First-principles data

Q: What does hybrid DFT (HSE06) give for SrCuYS3 (Cmcm) (on the lattice of SrCuBiS3)?
A: The avg. NN distance rNN is 2.535 angstrom and the average nearest-neighbor distance at the 6-coordinate Y site is 2.769 angstrom.

Q: What does DFT (r2SCAN) give for Ba2OTe (P4/nmm) ([001], [100] shear strain component = +1.5%)?
A: The avg. NN distance rNN is 2.791 angstrom, the minimum first-shell coordination distance d_min of O is 2.445 angstrom and the longest center-to-vertex distance in the O coordination polyhedron is 2.702 angstrom.

Task: estimate the DFT (r2SCAN) result for LiYAuIn (F-43m) (at the lattice parameters of LiYAuAl).
Answer: avg. NN distance rNN 2.883 angstrom and average nearest-neighbor distance at the 8-coordinate In site 2.883 angstrom

Q: What does DFT (r2SCAN) give for Sr3Ga3Ge2SbO14 (P321) (under biaxial strain of +3% in the (0001) plane, other dimensions fixed)?
A: The avg. NN distance rNN is 1.911 angstrom, the minimum first-shell coordination distance d_min of Ga is 1.849 angstrom and the longest center-to-vertex distance in the Ga coordination polyhedron is 1.889 angstrom.

Task: estimate the DFT (r2SCAN) result for InAlB2As4 (Pmm2) (at the lattice parameters of InAlB2P4).
Answer: avg. NN distance rNN 2.150 angstrom and avg. 1NN shell distance (As site) 2.126 angstrom

Task: estimate the DFT (r2SCAN) result for SiO2 (P21/c) (under biaxial strain of -2.4% in the (001) plane, other dimensions fixed).
Answer: avg. NN distance rNN 1.611 angstrom, minimum first-shell coordination distance d_min of Si 1.610 angstrom and longest center-to-vertex distance in the Si coordination polyhedron 1.615 angstrom

Q: What does DFT (r2SCAN) give for Ti2Nb2N3 (I4/mmm) (on the lattice of Ti2Mo2N3)?
A: The avg. NN distance rNN is 2.066 angstrom and the average nearest-neighbor distance at the 4-coordinate Nb site is 2.102 angstrom.

Task: estimate the DFT (r2SCAN) result for RbIrF6 (R-3m) (at the lattice parameters of KIrF6).
Answer: avg. NN distance rNN 2.004 angstrom and average nearest-neighbor distance at the 12-coordinate Rb site 2.904 angstrom

Q: What does DFT (r2SCAN) give for Ta2CrTiMn2 (C2/m) (at the lattice parameters of Ta2CrMn2Co)?
A: The avg. NN distance rNN is 2.484 angstrom and the average nearest-neighbor distance at the 12-coordinate Ti site is 2.603 angstrom.

Task: estimate the DFT (r2SCAN) result for RbHg2InSe4 (I222) (at the lattice parameters of CsHg2InSe4).
Answer: avg. NN distance rNN 2.651 angstrom and average nearest-neighbor distance at the 8-coordinate Rb site 3.768 angstrom

Q: What does DFT (r2SCAN) give for Mg2C3 (Pnnm) ([001], [010] shear strain component = +2.25%)?
A: The avg. NN distance rNN is 1.671 angstrom, the minimum first-shell coordination distance d_min of C is 1.323 angstrom and the longest center-to-vertex distance in the C coordination polyhedron is 1.323 angstrom.

Q: What does DFT (r2SCAN) give for Nb2WCN2 (Amm2) ([010], [001] shear strain component = +3%)?
A: The avg. NN distance rNN is 2.194 angstrom, the minimum first-shell coordination distance d_min of C is 2.220 angstrom and the longest center-to-vertex distance in the C coordination polyhedron is 2.249 angstrom.

Q: What does DFT (r2SCAN) give for CoBi2O6 (P-31m) (remark: doubtful: two programs disagree under PBEsol)?
A: The avg. NN distance rNN is 2.119 angstrom, the minimum first-shell coordination distance d_min of O is 2.115 angstrom and the longest center-to-vertex distance in the O coordination polyhedron is 2.131 angstrom.

Task: estimate the DFT (r2SCAN) result for Ta2O5 (Pmmn) (+3% strain along [010], no Poisson relaxation).
Answer: avg. NN distance rNN 1.951 angstrom, minimum first-shell coordination distance d_min of O 1.928 angstrom and longest center-to-vertex distance in the O coordination polyhedron 2.276 angstrom

Q: What does DFT (r2SCAN) give for Cs5F4Cl (C2/m) ([100], [010] shear strain component = +2.25%)?
A: The avg. NN distance rNN is 2.999 angstrom, the minimum first-shell coordination distance d_min of F is 2.920 angstrom and the longest center-to-vertex distance in the F coordination polyhedron is 3.346 angstrom.

Task: estimate the DFT (r2SCAN) result for Al3B2NAs4 (R3m) (at the lattice parameters of Ga3B2NAs4).
Answer: avg. NN distance rNN 2.089 angstrom and avg. 1NN shell distance (Al site) 2.217 angstrom